DFT results

Compound	System	Method	Remark	Piezoelectric constant e33 [C/m²]	Piezoelectric constant e31 [C/m²]	Piezoelectric constant e32 [C/m²]	Piezoelectric constant e15 [C/m²]	Piezoelectric constant e24 [C/m²]
polar orthorhombic (Pca21) Hf0.5Zr0.5O2 with Al on 3.12% of the cation sites, Sc on 3.12% of the cation sites and compensating vacancies on 1.56% of the O sites	stress-free, one quasi-random Hf15Zr15AlScO63 cell, single domain, axis 1 the long one and 3 along the polarization as counted from fluorite	HSE	not checked against measurements	-1.37	-2.10	-1.56	-0.32	0.59